DFT results

crystal	symmetry	case	experiment	functional	result
monoclinic Na7Pd2As	C2/m, monoclinic	-	-	r2SCAN meta-GGA	spectral width of the hyperbolic region 0.00 eV; chroma C* 10; L* 84; CIELAB red–green component -3; CIE b* 9; minimum ħω_p over polarizations 1.94 eV
Ru3Os9B14H2	P3m1	-	-	r2SCAN meta-GGA	magnetic moment per atom 0.00 μB/atom
orthorhombic BaY2NiO5	Immm, orthorhombic	-	-	r2SCAN+U	lowest Γ-point optical phonon frequency across both magnetic orders 43 cm⁻¹; Γ-point spin-phonon shift 63 cm⁻¹
rhombohedral K2MgSnI6	R3, rhombohedral	-	-	r2SCAN+rVV10	ΔH_f -1.15 eV atom⁻¹
Fr2PoO3	P21/c	temperature: 300	-	r2SCAN meta-GGA	c-axis lattice thermal conductivity at room temperature from the Boltzmann transport equation with r2SCAN 0.59 W m⁻¹ K⁻¹
monoclinic ZnBeGe2N4	Pc, monoclinic	-	-	r2SCAN+rVV10	theoretical density 5.62 g/cm³; E_hull (compound itself excluded from the hull) 22 meV/atom; cohesion energy 4.70 eV atom⁻¹
tetragonal RaV2N4	I4/mmm, tetragonal	-	-	r2SCAN meta-GGA	theoretical density 6.16 g/cm³; cohesion energy 5.37 eV atom⁻¹
tetragonal Sr8Sb4H2O	I4/mmm, tetragonal	-	-	HSE06 hybrid DFT	calculated electronic band gap 1.62 eV
Ti6Re	R-3	-	-	r2SCAN meta-GGA	V/N 16.8 A^3/atom
LuScSb	P4/nmm	-	-	r2SCAN+rVV10	ΔH_f -0.93 eV atom⁻¹
monoclinic Ba2ZnO2I2	C2/m, monoclinic	-	-	HSE06, on the structure from r2SCAN+rVV10	ε_∞ (HSE06) 3.91
hexagonal ThPtP	P-6m2, hexagonal	wavelength: 633, thickness: 10	-	PBEsol, for the best-conducting or the mean polarisation	threshold energy for interband transitions to give ε″ = 1 (most conductive or averaged polarisation) 0.92 eV
cubic ordered Sr0.5Ca0.5Hg	Fm-3m, cubic	-	-	r2SCAN meta-GGA	V/N 28.9 A^3/atom
rock-salt LiBr	Fm-3m	-	shear modulus = 15.06 GPa (rock salt, 295 K, Hill average of single-crystal elastic constants, ultrasonic pulse), Young's modulus = 37.67 GPa (NaCl structure, polycrystal, 298 K, Voigt-Reuss-Hill average of single-crystal constants, from single-crystal elastic constants)	r2SCAN meta-GGA	G 19 GPa; tensile modulus 45 GPa
orthorhombic Ca3Au6Ga5	Immm, orthorhombic	-	-	GGA-PBEsol	mean linear thermal expansion coefficient at room temperature (full QHA, PBEsol) 21.6 ×10⁻⁶ K⁻¹; magnitude ratio of negative to positive mode contributions to the CTE at room temperature (PBEsol) 0.0 %; mismatch in average coefficient of linear thermal expansion (CLTE) at room temperature against a reference of 21 × 10⁻⁶/K (PBEsol) 2.3 ×10⁻⁶ K⁻¹
rhombohedral LiMg2O2	R-3m, rhombohedral	-	-	r2SCAN+rVV10, from the optical spectrum	Drude plasma energy ħω_p 2.38 eV